Sr2Pb4Te3Se3 (C2/m, No. 12) was studied in mBEEF, where its theoretical band gap equals 1.35 eV.
Within DD-PBE0, Ge substituting for Ga in CsGaS3 (P21/c) (1 in 8) is found to have a theoretical gap between filled and empty levels of 1.994 eV, a net spin moment of the cell of 1 μB and a largest spin moment on one atom of 0.185 μB.